HSE06 hybrid DFT gives the (110) tetragonal ScTiNi₂ surface (space group P4/mmm, No. 123) (film thickness 8.5 Å) a work function of 3.6 eV. r2SCAN+rVV10 predicts that tungsten replacing tantalum in cubic Ta₃Mn (space group Pm-3n, No. 223) (1 of 24 replaced) has a density of states within about 0.4 eV of the Fermi level of 0.951 states/eV per atom. HSE06 hybrid DFT gives a neutral Se vacancy (site 6 of 6) in Rb2Si2Se5 (space group C2/c) (36-atom cell, from the pure elements) a formation energy of 1.5 eV. HSE06 hybrid DFT gives orthorhombic Cu₃NiO₄ (space group Fmmm, No. 69) (remark: doubtful) a computed band gap of 2.1 eV. DD-RSH-CAM gives GaAl2P2As (space group Cm) a computed widest gap near the Fermi level of 2.300 eV and a computed gap between filled and empty levels of 2.300 eV. r2SCAN meta-GGA gives gallium replacing silicon in orthorhombic Cu₂SiO₃ (space group Cmc2₁, No. 36) (1 of 6 replaced) a substitution energy of 3.3 eV. optPBE-vdW gives tetragonal Ta₃Mo₃C₄ (space group P4mm, No. 99) a density of states within about 0.4 eV of the Fermi level of 0.527 states/eV per atom. r2SCAN+D3(BJ) predicts that the (100) tetragonal ordered SnAs₀.₈P₀.₂ surface (space group I4/mmm, No. 139) (film thickness 8.0 Å) (remark: doubtful: it includes the strain energy of another functional's geometry) has a surface energy of 0.7 J/m2.